DFT results

r²SCAN shifted to the HSE06 gap + spin-orbit coupling predicts that Cs6Po2O (space group P-3m1, no. 164) has a RI at 589 nm (polarization ⊥ c) of 2.45 and an index of refraction along c at a wavelength of 589 nm of 2.61. r²SCAN shifted to the HSE06 gap gives the potassium sodium thallium fluoride KNa2Tl3F6 (space group C2/m, no. 12) a principal refractive index at 589 nm (axis inclined 32° to c) of 1.78, a n (λ = 589 nm, E at 48° to a) of 1.96 and a refractive index n_b at 589 nm of 1.96. r²SCAN shifted to the HSE06 gap predicts that the thorium neptunium sulfide Th4NpS10 (space group I4/m, no. 87) has a RI at 589 nm (polarization ⊥ c) of 2.82 and an index of refraction along c at a wavelength of 589 nm of 2.81. r²SCAN+rVV10 shifted to the HSE06 gap gives C12H24Al2F12N24Zn3 (space group R-3, no. 148) a RI at 589 nm (polarization ⊥ c) of 1.58 and an index of refraction along c at a wavelength of 589 nm of 1.68. r²SCAN+U shifted to the HSE06 gap gives Tl2InUI6 (space group R3) a RI at 589 nm (polarization ⊥ c) of 2.26 and an index of refraction along c at a wavelength of 589 nm of 2.23. r²SCAN+rVV10 shifted to the HSE06 gap gives C22H18Br4O4 (space group C2/m, no. 12) a refractive index n_b at 589 nm of 1.12, a principal refractive index at 589 nm (axis inclined 9° to c) of 2.03 and a RI at 589 nm (almost normal to the bc plane) of 3.84. r²SCAN shifted to the HSE06 gap predicts that the cesium copper palladium fluoride CsCuPdF5 (space group Imma, no. 74) has a refractive index n_a at 589 nm of 1.67, a refractive index n_b at 589 nm of 1.75 and an index of refraction along c at a wavelength of 589 nm of 1.75. r²SCAN shifted to the HSE06 gap predicts that K4V2O5S2 (space group C2/m, no. 12) has a refractive index n for 589 nm light polarised almost normal to the a–b plane of 1.86, a refractive index n_b at 589 nm of 1.92 and a n (λ = 589 nm, E at 8° to a) of 2.26. r²SCAN shifted to the HSE06 gap gives AgHg2PdF8 (space group P2/m) a principal refractive index at 589 nm (axis inclined 38° to c) of 2.10, a n (λ = 589 nm, E at 39° to a) of 2.21 and a refractive index n_b at 589 nm of 2.41. r²SCAN+rVV10 shifted to the HSE06 gap gives PdSe8Cl2 (space group Pbca, no. 61) a refractive index n_a at 589 nm of 3.17, a refractive index n_b at 589 nm of 3.12 and an index of refraction along c at a wavelength of 589 nm of 2.97. r²SCAN shifted to the HSE06 gap gives CsNbO(P2O7) (space group P2_1/c, no. 14) a n (λ = 589 nm, E at 44° to a) of 1.65, a refractive index n_b at 589 nm of 1.68 and a principal refractive index at 589 nm (axis inclined 34° to c) of 1.69. r²SCAN+rVV10 shifted to the HSE06 gap gives C14H6Br2S4 (space group P2_1/c, no. 14) a n (λ = 589 nm, E at 15° to a) of 1.79, a refractive index n_b at 589 nm of 2.25 and a principal refractive index at 589 nm (axis inclined 19° to c) of 3.48. r²SCAN shifted to the HSE06 gap gives the strontium cadmium neptunium oxide Sr2CdNpO6 (space group P2_1/c, no. 14) a principal refractive index at 589 nm (axis inclined 14° to c) of 2.07, a refractive index n_b at 589 nm of 2.08 and a n (λ = 589 nm, E at 21° to a) of 2.09. r²SCAN shifted to the HSE06 gap gives K4Li2TiGe4O13 (space group P4nc) a RI at 589 nm (polarization ⊥ c) of 1.70 and an index of refraction along c at a wavelength of 589 nm of 1.71. r²SCAN shifted to the HSE06 gap + spin-orbit coupling gives NaBiMgS3 (space group P21/m) a n (λ = 589 nm, E at 22° to a) of 3.21, a refractive index n_b at 589 nm of 3.59 and a principal refractive index at 589 nm (axis inclined 22° to c) of 3.72. r²SCAN+rVV10 shifted to the HSE06 gap gives Fr2AuCl4 (space group P4/mmm) a RI at 589 nm (polarization ⊥ c) of 1.54 and an index of refraction along c at a wavelength of 589 nm of 1.63.